Calculated properties

Q: What does r²SCAN give for hexagonal Ta4InC3 [P6_3/mmc, No. 194]?
A: The spectral reflectance R(λ) at 450 nm is 57 %, the spectral reflectance R(λ) at 550 nm is 58 %, the spectral reflectance R(λ) at 633 nm is 56 % and the spectral reflectance R(λ) at 650 nm is 56 %.